First-principles data

When copper(II) carbodiimide (P6_3/mmc) is calculated with LAK, the N(E) within ~0.2 eV of EF is 0.703 states/eV per atom.

When Hf3Pd2Al3 (P-62m) (-2% uniaxial deformation along [1-100]) is calculated with DFT (PBEsol), the N(E) within ~0.2 eV of EF is 0.565 states/eV per atom, the strain energy is 2.196 meV atom⁻¹ and the longitudinal stress in uniaxial tension (+) or compression (−) is -1.835 GPa.

We ran SCAN on B2 TiCo (Pm-3m) and found that its N(E) within ~0.2 eV of EF is 0.541 states/eV per atom, its Fermi-surface average of vF is 4.453 10⁵ m/s, its spin polarization P close to the Fermi level is 57.52 % and its highest spin magnetic moment among all atomic sites is 1.380 μB.

We ran DFT (PBEsol) on ZrV2N (Cmmm) (at 5 GPa) and found that its N(E) within ~0.2 eV of EF is 1.001 states/eV per atom and its Fermi-surface average of vF is 2.188 10⁵ m/s.

When Co2PtNi (Pmma) (at 2 GPa) is calculated with r2SCAN meta-GGA, the N(E) within ~0.2 eV of EF is 0.790 states/eV per atom, the spin polarization P close to the Fermi level is -61.80 % and the highest spin magnetic moment among all atomic sites is 1.964 μB.

When HfTi3Si2Ge2 (Pm) is calculated with DFT (PBEsol), the N(E) within ~0.2 eV of EF is 0.294 states/eV per atom.

When CaRuCuSi2 (I-4m2) is calculated with OFR2, the N(E) within ~0.2 eV of EF is 0.544 states/eV per atom.

When Mg3Y2Co2 (Cmmm) is calculated with r2SCAN meta-GGA, the N(E) within ~0.2 eV of EF is 0.662 states/eV per atom.

When Zr4CrN5 (R-3m) is calculated with r2SCAN meta-GGA, the N(E) within ~0.2 eV of EF is 0.285 states/eV per atom, the spin polarization P close to the Fermi level is -17.45 % and the highest spin magnetic moment among all atomic sites is 2.367 μB.

We ran DFT (PBEsol) on YNi4Cd (F-43m) (+1% (001) biaxial strain) and found that its N(E) within ~0.2 eV of EF is 0.760 states/eV per atom, its strain energy is 1.792 meV atom⁻¹ and its mean in-plane stress (negative in compression) is 2.221 GPa.

When Bi6In2N (Fm-3m) is calculated with HSE06 hybrid DFT (remark: doubtful), the N(E) within ~0.2 eV of EF is 0.452 states/eV per atom.

When AsS2 (R-3m) is calculated with HSE06+D3(BJ), the N(E) within ~0.2 eV of EF is 0.444 states/eV per atom.